Simulation summary

Task: estimate the r2SCAN+rVV10 result for AsSbS glass (atomic ratio As:Sb:S = 8:60:32) (remark: a learned potential made the glass).
Answer: harmonic heat capacity (500 K) 0.274 J/(g K) and harmonic heat capacity (600 K) 0.276 J/(g K)

Task: estimate the DFT (r2SCAN) result for MoWB glass (atomic ratio Mo:W:B = 52:33:15) (remark: a learned potential made the glass).
Answer: harmonic heat capacity (100 K) 0.127 J/(g K), harmonic heat capacity (150 K) 0.161 J/(g K), harmonic heat capacity (200 K) 0.180 J/(g K), harmonic heat capacity (250 K) 0.191 J/(g K), harmonic heat capacity (300 K) 0.199 J/(g K) and harmonic heat capacity (400 K) 0.207 J/(g K)

Task: estimate the r2SCAN+rVV10 result for GeTeSe glass (atomic ratio Ge:Te:Se = 34:15:51) (remark: a learned potential made the glass).
Answer: harmonic heat capacity (100 K) 0.207 J/(g K), harmonic heat capacity (150 K) 0.246 J/(g K), harmonic heat capacity (200 K) 0.265 J/(g K), harmonic heat capacity (250 K) 0.275 J/(g K), harmonic heat capacity (300 K) 0.281 J/(g K) and harmonic heat capacity (400 K) 0.288 J/(g K)

Q: What does DFT (r2SCAN) give for AlYNi glass (atomic ratio Al:Y:Ni = 75:13.3:11.7) (remark: a learned potential made the glass)?
A: The harmonic heat capacity (500 K) is 0.618 J/(g K) and the harmonic heat capacity (600 K) is 0.625 J/(g K).

Task: estimate the r2SCAN+rVV10 result for amorphous Hf62La38 oxynitride with 47% N (remark: a learned potential made the glass).
Answer: harmonic heat capacity (100 K) 0.128 J/(g K), harmonic heat capacity (150 K) 0.179 J/(g K), harmonic heat capacity (200 K) 0.216 J/(g K), harmonic heat capacity (250 K) 0.244 J/(g K), harmonic heat capacity (300 K) 0.263 J/(g K) and harmonic heat capacity (400 K) 0.288 J/(g K)

Q: What does r2SCAN+rVV10 give for Al–Hf–Si–O–N glass (23.9 at.% Al, 10.5 at.% Hf, 6.1 at.% Si, 40.5 at.% O and 19 at.% N) (remark: a learned potential made the glass)?
A: The harmonic heat capacity (100 K) is 0.149 J/(g K), the harmonic heat capacity (150 K) is 0.246 J/(g K), the harmonic heat capacity (200 K) is 0.331 J/(g K), the harmonic heat capacity (250 K) is 0.401 J/(g K), the harmonic heat capacity (300 K) is 0.456 J/(g K) and the harmonic heat capacity (400 K) is 0.533 J/(g K).

Q: What does r2SCAN+rVV10 give for amorphous Sb33Ge14Se53 (remark: a learned potential made the glass)?
A: The harmonic heat capacity (500 K) is 0.266 J/(g K) and the harmonic heat capacity (600 K) is 0.268 J/(g K).

Task: estimate the r2SCAN+rVV10 result for Zr18.7Hf14.7O66.7 glass (remark: a learned potential made the glass).
Answer: harmonic heat capacity (100 K) 0.139 J/(g K), harmonic heat capacity (150 K) 0.215 J/(g K), harmonic heat capacity (200 K) 0.275 J/(g K), harmonic heat capacity (250 K) 0.319 J/(g K), harmonic heat capacity (300 K) 0.351 J/(g K) and harmonic heat capacity (400 K) 0.391 J/(g K)

Task: estimate the r2SCAN+rVV10 result for Si–Mg–O glass (29.8 at.% Si, 5.3 at.% Mg and 64.9 at.% O) (remark: a learned potential made the glass).
Answer: harmonic heat capacity (100 K) 0.270 J/(g K), harmonic heat capacity (150 K) 0.425 J/(g K), harmonic heat capacity (200 K) 0.555 J/(g K), harmonic heat capacity (250 K) 0.663 J/(g K), harmonic heat capacity (300 K) 0.753 J/(g K) and harmonic heat capacity (400 K) 0.890 J/(g K)

Task: estimate the r2SCAN+rVV10 result for B–Si–O–N glass (21.9 at.% B, 19.5 at.% Si, 32.2 at.% O and 26.4 at.% N) (remark: a learned potential made the glass).
Answer: harmonic heat capacity (500 K) 1.09 J/(g K) and harmonic heat capacity (600 K) 1.18 J/(g K)

Q: What does r2SCAN+rVV10 give for SiAsSe glass (atomic ratio Si:As:Se = 20:44:36) (remark: a learned potential made the glass)?
A: The harmonic heat capacity (100 K) is 0.222 J/(g K), the harmonic heat capacity (150 K) is 0.277 J/(g K), the harmonic heat capacity (200 K) is 0.309 J/(g K), the harmonic heat capacity (250 K) is 0.328 J/(g K), the harmonic heat capacity (300 K) is 0.340 J/(g K) and the harmonic heat capacity (400 K) is 0.353 J/(g K).

Task: estimate the r2SCAN+rVV10 result for Zr11Si10.3Ti6.3Hf5.7O66.7 glass (remark: a learned potential made the glass).
Answer: harmonic heat capacity (100 K) 0.178 J/(g K), harmonic heat capacity (150 K) 0.280 J/(g K), harmonic heat capacity (200 K) 0.361 J/(g K), harmonic heat capacity (250 K) 0.424 J/(g K), harmonic heat capacity (300 K) 0.473 J/(g K) and harmonic heat capacity (400 K) 0.539 J/(g K)

Task: estimate the r2SCAN+rVV10 result for GeAsS glass (atomic ratio Ge:As:S = 38:32:30) (remark: a learned potential made the glass).
Answer: harmonic heat capacity (500 K) 0.396 J/(g K) and harmonic heat capacity (600 K) 0.399 J/(g K)

Task: estimate the r2SCAN+rVV10 result for Al–Ta–Hf–O glass (15.5 at.% Al, 12.8 at.% Ta, 5.4 at.% Hf and 66.2 at.% O) (remark: a learned potential made the glass).
Answer: harmonic heat capacity (100 K) 0.137 J/(g K), harmonic heat capacity (150 K) 0.214 J/(g K), harmonic heat capacity (200 K) 0.277 J/(g K), harmonic heat capacity (250 K) 0.328 J/(g K), harmonic heat capacity (300 K) 0.367 J/(g K) and harmonic heat capacity (400 K) 0.419 J/(g K)

Q: What does r2SCAN+rVV10 give for BN:H glass (46 at.% B, 16 at.% N and 38 at.% H, 1.966 g/cc) (remark: a learned potential made the glass)?
A: The harmonic heat capacity (100 K) is 0.195 J/(g K), the harmonic heat capacity (150 K) is 0.399 J/(g K), the harmonic heat capacity (200 K) is 0.642 J/(g K), the harmonic heat capacity (250 K) is 0.899 J/(g K), the harmonic heat capacity (300 K) is 1.15 J/(g K) and the harmonic heat capacity (400 K) is 1.57 J/(g K).

Task: estimate the r2SCAN+rVV10 result for PTe9 glass (remark: a learned potential made the glass).
Answer: harmonic heat capacity (100 K) 0.173 J/(g K), harmonic heat capacity (150 K) 0.190 J/(g K), harmonic heat capacity (200 K) 0.198 J/(g K), harmonic heat capacity (250 K) 0.202 J/(g K), harmonic heat capacity (300 K) 0.205 J/(g K) and harmonic heat capacity (400 K) 0.208 J/(g K)